DFT results

Si vacancy with added H near the interface of HfO2/SiO2 on Si0.75Ge0.25(001) strained to Si, 3.1 Å deep in Si₀.₇₅Ge₀.₂₅, from interface 1 at its top (001) face bordering SiO₂ by DFT-HSE06 (remark: one site in one model) -> net spin magnetic moment in charge state -1 0.00 μB, nearest-neighbor distance of the H atom, to Si, charge state -1 1.491 Å, net atomic charge on the H atom from IAO population analysis, charge state -1 -0.08 e
N on O's site with added F near the interface of amorphous SiO2 on amorphous InGaZnO4 (model 2), 1.5 Å into the amorphous InGaZnO4 from interface 1 by DFT-HSE06 (remark: one site in one model) -> net spin magnetic moment in charge state +3 1 μB, maximum Hirshfeld spin moment on a single atom (N), charge state +3 0.46 μB
interstitial O atom in the vicinity of the a-HfO₂/a-In₃GaZn₂O₈ interface, 0.9 Å into the amorphous HfO2 from interface 1, bonded to 2 Hf + 1 O at charge +1, bonded to 1 Hf + 1 In + 1 Zn at charge -2 by DFT-HSE06 (remark: one site in one model) -> net spin magnetic moment in charge state +1 1 μB, shortest bond distance from the O atom, to a neighboring O, charge state +1 1.3 Å, net atomic charge on the O atom from IAO population analysis, charge state +1 -0.25 e, maximum Hirshfeld spin moment on a single atom (O), charge state +1 0.54 μB
V_O–H complex near the a-Al₂O₃/bixbyite In₂O₃(001) interface, at a depth of 0.1 Å in amorphous Al₂O₃ from interface 1 by DFT-HSE06 (remark: one site in one model; the passivant doesn't stay bonded at the defect) -> net spin magnetic moment in charge state +3 0.00 μB, nearest-neighbor distance of the H atom, to O, charge state +3 0.984 Å, net atomic charge on the H atom from IAO population analysis, charge state +3 0.38 e
N vacancy near the pseudomorphic Al₀.₂₅Ga₀.₇₅N/GaN(0001) interface, in GaN, 4.2 Å from interface 1 (GaN (0001), Ga face, against Al₀.₂₅Ga₀.₇₅N), 4 Ga neighbours by DFT-HSE06 (remark: one site in one model) -> net spin magnetic moment in charge state +3 0.00 μB, minimum gallium–gallium separation across the vacancy in the +3 charge state 3.88 Å
substitutional Zn on the Sn site in freestanding 1T-SnSe₂ monolayer by DFT-HSE06 (remark: such sites, shapes and spins missed their lab check) -> net spin magnetic moment (q = -1) 1 μB, minimum Zn–Se distance for defect charge -1 2.62 Å, Bader charge of Zn for the defect in charge state -1 0.87 e, net spin magnetic moment (q = -2) 0.0 μB, minimum Zn–Se distance for defect charge -2 2.71 Å, Bader charge of Zn for the defect in charge state -2 0.93 e
O vacancy near the amorphous Al₂O₃/amorphous InGaZnO₄ interface, 3-coordinated site (all Al) in amorphous Al₂O₃, 0.6 Å away from interface 1 by DFT-HSE06 (remark: one site in one model) -> net spin magnetic moment in charge state 0 0.00 μB, minimum aluminum–aluminum separation across the vacancy in the 0 charge state 3.03 Å
O vacancy near the interface in HfO₂/SiO₂/Si(001), lower Si(001)/a-SiO₂ interface (interface 4), 0.9 Å into the a-SiO₂, site bonded to 2 Si by DFT-HSE06 (remark: one site in one model) -> net spin magnetic moment in charge state +2 0.00 μB, minimum silicon–silicon separation across the vacancy in the +2 charge state 4.62 Å
extra hydrogen atom in an interstitial position near the boundary between HfO₂ (amorphous) and WS₂ (monolayer), 0.4 Å into the monolayer WS2 from interface 2, bonded to 1 O at charge +1, bonded to 1 Hf at charge -1 by HSE06+D3(BJ) (remark: one site in one model) -> net spin magnetic moment in charge state -1 0.00 μB, nearest-neighbor distance of the H atom, to Hf, charge state -1 1.898 Å, net atomic charge on the H atom from IAO population analysis, charge state -1 -0.36 e
Zr adatom defect in free-standing monolayer MoS₂ (2H phase) by DFT-HSE06 (remark: the same atoms are lower as another defect; such sites, shapes and spins missed their lab check) -> net spin magnetic moment (q = +2) 2 μB, minimum Zr–S distance for defect charge +2 2.50 Å, height of the Zr atom above the outermost atomic plane (q = +2) 1.66 Å, Bader charge of Zr for the defect in charge state +2 1.52 e, net spin magnetic moment (q = +1) 3 μB, minimum Zr–S distance for defect charge +1 2.44 Å
O₂_Se in free-standing monolayer 1T-ZrSe₂ by DFT-HSE06 (remark: the same atoms are lower as another defect; such sites, shapes and spins missed their lab check) -> net spin magnetic moment (q = +2) 0.0 μB, net spin magnetic moment (q = 0) 0.0 μB, net spin magnetic moment (q = -2) 0.0 μB
H_i near the m-HfO₂(001)/a-SiO₂ interface, 0.6 Å into the monoclinic HfO2 from interface 2, bonded to 1 O at charge +2, bonded to 1 Hf + 1 Si at charge -1 by DFT-HSE06 (remark: one site in one model; the H stays a proton, with its electrons on the stack's own atoms) -> net spin magnetic moment in charge state 0 1 μB, nearest-neighbor distance of the H atom, to O, charge state 0 0.980 Å, net atomic charge on the H atom from IAO population analysis, charge state 0 0.36 e, maximum Hirshfeld spin moment on a single atom (Si), charge state 0 0.61 μB